Simulation summary

β-Si3N4 (P63/m), (0001) surface, 7.3 Å film
functional: LDA
E_vac − E_CBM: 4.19 eV
measured: Si3N4 (amorphous): electron affinity 2.1 eV

fcc gold, (110) surface plane, 22.9 Å thick
functional: LDA
specific surface energy: 1.46 J m-2
measured: Au (Fm-3m): mean surface energy 1.4 J/m² (solid-vapor)

Y2Sc3N5 (R-3m), neutral Y_i, 30-atom supercell, elemental reference states
functional: PET-OMat-S+D3(BJ) (machine-learned potential)
ΔEf: 7.76 eV

TiSnS3Se (P3m1), Sb substituting for Se, 1 in 4
functional: PET-OMat-S+D3(BJ) (machine-learned potential)
ΔE_sub: 1.78 eV

CuAl3 (P-3m1), (10-10) surface plane, 7.2 Å thick
functional: PBEsol
theoretical energy gap: 0.00 eV

Zr2TaC2N (I4/mmm), (001) surface plane, 6.8 Å thick
functional: PET-MAD-S 1.6 (machine-learned potential)
specific surface energy: 1.88 J m-2

Cd3Zn3TeS2Se3 (P31m), neutral Te_Cd, 36-atom supercell, elemental reference states
functional: r2SCAN+D3(BJ)
remark: doubtful: it includes the strain energy of another functional's geometry
ΔEf: 3.07 eV

Fe3Co2 (Fmmm), (010) surface, 5.9 Å film
functional: r²SCAN
work function φ: 4.95 eV